Q: What does BLYP+D3(BJ) give for CaZnSbH(11-20) surface (#160) (4.3 Å film)?
A: The calculated E_gap is 1.8 eV.

Task: estimate the r2SCAN result for TiVSi (#129).
Answer: average volume per atom 14 Å3/atom

Q: What does SevenNet-l3i5 (machine-learned potential) give for MoCo3Ni4 (#139)?
A: The enthalpy of formation is -0.1 eV/atom.

Q: What does HSE06 give for a Sn-for-Ge substitution (Sn(Ge)) (site 3 of 3) in orthorhombic BaGe2 (1 in 32)?
A: The length of lattice vector a is 9.209 angstrom, the lattice parameter b is 6.861 angstrom, the c is 11.70 angstrom, the ⟨dNN⟩ (dopant site, 3-fold coordination) is 2.712 angstrom and the relative change in mean atomic volume is 0.803 %.

Q: What does PBEsol give for Co2CuAl3(101) surface (#123) (5.4 Å film)?
A: The density of states within about 0.2 eV of the Fermi energy is 0.690 states/eV per atom, the spin polarization P close to the Fermi level is -18.42 % and the largest local spin magnetic moment μ_spin is 0.755 Bohr magnetons.

Q: What does LDA give for Y6GaTe5 (#12)?
A: The density of states within about 0.4 eV of the Fermi energy is 0.450 states/eV per atom.

Q: What does PBEsol+D3 give for an isolated sheet of ordered SnS0.4Se1.6 (#12) (1 layer)?
A: The calculated direct band gap is 0.924 eV.

Task: estimate the r2SCAN+SOC result for an I-for-S substitution (I(S)) (site 1 of 2) in Sc8P3S4O (#166) (1 in 8).
Answer: density of states within about 0.4 eV of the Fermi energy 0.426 states/eV per atom

Task: estimate the PBEsol result for Zr3NbBi (#12).
Answer: density of states within about 0.2 eV of the Fermi energy 0.952 states/eV per atom, shear modulus (VRH average) 43.66 GPa, Young's modulus (Voigt–Reuss–Hill average) 115.2 GPa, νH 0.319, longitudinal sound speed in the polycrystalline material 4.344 km/s and polycrystalline shear wave velocity 2.241 km/s

Q: What does PBEsol give for RbAgInCl6 (#5)?
A: The θD^el is 142.7 K.

Q: What does HSE06 give for a Cu-for-Pd substitution (Cu(Pd)) in MgPtPd2 (#123) (1 in 16)?
A: The substitution energy E_sub is 0.1 eV.

Task: estimate the HISS result for Cs2AgCl7(010) surface (#139) (11.3 Å film).
Answer: calculated direct band gap 2.193 eV

Q: What does MACE-MPA-0 (machine-learned potential) give for Ge substituting for Sc in rock-salt ScSe (Fm-3m) (1 in 16)?
A: The substitution energy E_sub is 3.3 eV.

Q: What does HSE06 give for a neutral Sn-on-Pt antisite (Sn(Pt)) (next to 1 Nb, 3 Sc and 4 Sn) in ScNbPt2Sn2 (#31) (24-atom cell)?
A: The calculated highest occupied to lowest unoccupied eigenvalue gap is 0.000 eV.

Task: estimate the LDA result for W2Mo (#63).
Answer: density of states within about 0.2 eV of the Fermi energy 0.516 states/eV per atom

Task: estimate the r2SCAN result for a neutral Rh-on-Co antisite (Rh(Co)) in ScRhCoSi2 (#119) (25-atom cell).
Answer: mean outward displacement of first-shell atoms from the defect site 0.063 angstrom and greatest distance moved by any host atom 0.070 angstrom

Task: estimate the SevenNet-l3i5 (machine-learned potential) result for Sc3Pt2Ag3 (#189) (remark: without LO-TO splitting).
Answer: highest-frequency Γ mode without LO–TO splitting 259 cm-1

Task: estimate the N12 result for the (10-10) surface of Cs2PbCl6 (P-3m1) (12.6 Å film).
Answer: surface energy σ 0.0 J/m^2

Task: estimate the r2SCAN result for a Cu-for-Cr substitution (Cu(Cr)) in WMo2Cr (#216) (1 in 8).
Answer: calculated highest occupied to lowest unoccupied eigenvalue gap 0.000 eV

Q: What does r2SCAN give for an Au-for-Mo substitution (Au(Mo)) in beta-MoB (25% Au)?
A: The density of states within about 0.4 eV of the Fermi energy is 0.341 states/eV per atom.

Task: estimate the r2SCAN result for RhPd3 (I4/mmm).
Answer: density of states within about 0.4 eV of the Fermi energy 1.151 states/eV per atom, spin polarization P close to the Fermi level -24.10 % and largest local spin magnetic moment μ_spin 1.311 Bohr magnetons

Task: estimate the PET-OMat-S (machine-learned potential) result for the neutral Ca vacancy (V(Ca)) (site 2 of 2) in Ca3As2P (#189) (36-atom cell, from the pure elements).
Answer: formation energy E_f 3.8 eV

Q: What does PET-OMat-S (machine-learned potential) give for TaW3N4(11-20) surface (#187) (7.2 Å film)?
A: The surface energy σ is 1.9 J/m^2.

Q: What does PBEsol give for SrSc4Zn5(110) surface (#123) (9.6 Å film)?
A: The vacuum work function is 3.5 eV.